Simulation summary

compound & space group & method & remark & result \\
\hline
tetragonal Mg$_{2}$SnSiAs$_{4}$ & I$\bar{4}$ & MGGAC & - & hole effective mass (harmonic mean over directions) 0.387 m_0 \\
monoclinic W$_{4}$S$_{6}$TeSe & Pm & r²SCAN+rVV10 & - & hole effective mass (harmonic mean over directions) 0.748 m_0 \\
trigonal SiGeBi$_{2}$Te$_{6}$ & P31m & HSE06+D3(BJ) & - & hole effective mass (harmonic mean over directions) 0.248 m_0; mixing energy relative to SiBiTe$_{3}$ and GeBiTe$_{3}$ in the P$\bar{3}$1m structure 0.640 meV/atom \\
rhombohedral Cu$_{2}$SnCl$_{6}$ & R3 & r²SCAN+D3(BJ) & - & hole effective mass (harmonic mean over directions) 3.618 m_0 \\
tetragonal Tl$_{2}$ZnSiTe$_{4}$ & I$\bar{4}$2m & GGA-PBEsol & doubtful: the gap is so narrow that the bands may be inverted & hole effective mass (harmonic mean over directions) 0.393 m_0 \\
CdHgZn2S3Se & Cm & r²SCAN & - & hole effective mass (harmonic mean over directions) 0.319 m_0; G$_{Hill}$ 22.27 GPa; Young's modulus (Voigt–Reuss–Hill average) 59.93 GPa; mixing energy relative to Hg$_{2}$Zn$_{2}$S$_{3}$Se and Cd$_{2}$Zn$_{2}$S$_{3}$Se in the Cm structure -1.953 meV/atom; VRH Poisson's ratio 0.345; longitudinal sound velocity v$_{l}$ (polycrystalline) 4.136 km s⁻¹ \\
monoclinic InAl$_{4}$As$_{4}$Sb & Cm & LAK & - & hole effective mass (harmonic mean over directions) 0.274 m_0 \\
monoclinic SrInClBr$_{2}$ & P2$_{1}$/m & HSE12+SOC & doubtful & hole effective mass (harmonic mean over directions) 4.535 m_0 \\
orthorhombic Cs$_{2}$Ca$_{2}$H$_{2}$ClF$_{3}$ & Fmmm & r²SCAN & - & hole effective mass (harmonic mean over directions) 1.003 m_0; G$_{Hill}$ 23.39 GPa; Young's modulus (Voigt–Reuss–Hill average) 57.91 GPa; VRH Poisson's ratio 0.238; longitudinal sound velocity v$_{l}$ (polycrystalline) 4.434 km s⁻¹; S-wave velocity of the polycrystalline material 2.600 km s⁻¹ \\
orthorhombic RbSr$_{2}$BiO$_{5}$ & Immm & MS-PBEl & doubtful & hole effective mass (harmonic mean over directions) 2.762 m_0 \\
monoclinic Mg$_{2}$Cd$_{3}$S$_{2}$Se$_{3}$ & Cm & r²SCAN & - & hole effective mass (harmonic mean over directions) 0.610 m_0 \\
SrCa2V2O8 & C2/m & vdW-DF3-opt2 & - & hole effective mass (harmonic mean over directions) 2.748 m_0 \\
monoclinic Sb$_{6}$STe$_{8}$ & Cm & MS0 & - & hole effective mass (harmonic mean over directions) 0.186 m_0 \\
FrLiMgTe2 & I-4m2 & BEEF-vdW & - & hole effective mass (harmonic mean over directions) 0.696 m_0 \\
monoclinic Bi$_{5}$SbS$_{9}$ & Cm & rev-vdW-DF2 & - & hole effective mass (harmonic mean over directions) 0.464 m_0 \\
Be8SeO7 & P3m1 & GGA-PBEsol & - & hole effective mass (harmonic mean over directions) 0.762 m_0; G$_{Hill}$ 114.1 GPa; Young's modulus (Voigt–Reuss–Hill average) 282.4 GPa; highest zone-center phonon frequency of the computed cell 902.0 cm-1; median of the energy distribution of optical transitions 10.60 eV; mixing energy relative to BeO and BeSe in the P63mc structure 235.0 meV/atom \\